DFT results

TiN(100) on SnF4(001) / r2SCAN+rVV10 (remark: this method failed a lab check: work of separation) / work per unit area to separate the interface into two free surfaces: 1.29 J m-2